First-principles data

## Y3Sc2AlN6 (Cm, monoclinic), -0.8% equibiaxial strain in (100)
DFT-r2SCAN results
maximum first-shell bond length around scandium: 2.450 Å
strain component in the direction normal to (100): 0.673 %

## ScTaO4 (Cmmm, orthorhombic), -0.8% equibiaxial strain in (001)
DFT-PBEsol results
maximum first-shell bond length around scandium: 2.125 Å
strain component in the direction normal to (001): 0.487 %

## YScAlN3 (Imm2, orthorhombic)
DFT-r2SCAN results
maximum first-shell bond length around scandium: 2.337 Å

## ordered Ga0.25Sc0.75N (Pmm2, orthorhombic), at a pressure of 8 GPa
DFT-PBE results
maximum first-shell bond length around scandium: 2.227 Å
change in cell volume: -4.471 %

## GeSc2SeTe3 (Imm2), -0.75% biaxial strain in the (100) plane
DFT-PBEsol results
maximum first-shell bond length around scandium: 2.943 Å
strain component in the direction normal to (100): 0.144 %

## ScIn2GaN4 (Cm, monoclinic), at a pressure of 2.5 GPa
DFT-PBEsol results
maximum first-shell bond length around scandium: 2.122 Å
change in cell volume: -1.618 %

## ScInN2 (C2/m), +0.5% biaxial strain in the (001) plane
DFT-PBEsol results
maximum first-shell bond length around scandium: 2.288 Å
strain component in the direction normal to (001): -0.388 %

## orthorhombic LaScO3 (Pnma, orthorhombic), +1% equibiaxial strain in (001)
DFT-PBEsol results
maximum first-shell bond length around scandium: 2.119 Å
strain component in the direction normal to (001): -0.848 %

## ScRh6C2Se2 (Pm, monoclinic), +1% equibiaxial strain in (010)
DFT-PBEsol results
maximum first-shell bond length around scandium: 2.534 Å
strain component in the direction normal to (010): -1.335 %

## La3Sc (Imm2, orthorhombic), uniaxially strained by +1.2% along [010]
DFT-r2SCAN results
maximum first-shell bond length around scandium: 3.847 Å
mean lateral strain ε_lat: -0.336 %

## La2ScAl3O9 (Cmmm, orthorhombic), at a pressure of 8 GPa
DFT-PBE results
maximum first-shell bond length around scandium: 2.635 Å
change in cell volume: -3.726 %

## ScGaAl2N4 (Cm), -4.5% uniaxial strain along [010]
DFT-PBEsol results
maximum first-shell bond length around scandium: 2.079 Å
mean lateral strain ε_lat: 1.183 %

## ordered Sc0.75Al0.25N (Cmmm, orthorhombic)
DFT-PBEsol results
maximum first-shell bond length around scandium: 2.246 Å

## Y2Sc4InN7 (Cm, monoclinic), uniaxially strained by -1.5% along [100]
DFT (LDA) results
maximum first-shell bond length around scandium: 2.306 Å
mean lateral strain ε_lat: 0.377 %

## YScSi2O7 (C2, monoclinic), +2.4% equibiaxial strain in (001)
DFT-r2SCAN results
maximum first-shell bond length around scandium: 2.149 Å
strain component in the direction normal to (001): -2.513 %

## YSc6InN8 (C2/m, monoclinic), at a pressure of 3 GPa
DFT-PBE results
maximum first-shell bond length around scandium: 2.322 Å
change in cell volume: -1.545 %